Calculated properties

Q: What does r2SCAN give for tetragonal Na₇O₂Cl₃ in I4/mmm, no. 139?
A: The self-trapping energy of the hole polaron is 0.96 eV and the single-particle level of the hole polaron measured from the VBM is 2.19 eV.

Q: What does r2SCAN+rVV10 give for the (0001) surface of HgCd2Cl6 in R-3m (another cut) (remark: perhaps lowered by a distortion)?
A: The surface energy is 0.10 J/m^2.